HSE06 predicts that Mg on Al's site next to Zn on Al's site in alpha-Al2O3 (R-3c) (charge 0, spin 1, about C1 symmetry, nucleus: Al with 6 O at 1.83 to 2.01 Å, 1.84 Å from the atom with the most spin) has a ²⁷Al quadrupolar coupling constant of 2.78 MHz, a η_EFG of 0.74, a local spin population from Voronoi analysis of -0.007 electrons, a spin-up minus spin-down s occupation in the atom's PAW sphere of -0.003 electrons, a p-orbital spin population in the atom's PAW sphere of -0.005 electrons and an atomic d spin population ρ_d (PAW sphere) of -0.001 electrons.
r2SCAN on HSE06 geometries gives Ca on Al's site next to O on N's site in wurtzite AlN (P63mc) (charge +1, spin 1/2, about C1 symmetry, nucleus: Al with 4 N at 1.86 to 1.91 Å, 1.91 Å from the atom with the most spin) a ²⁷Al quadrupolar coupling constant of 6.16 MHz and a local spin population from Voronoi analysis of -0.006 electrons.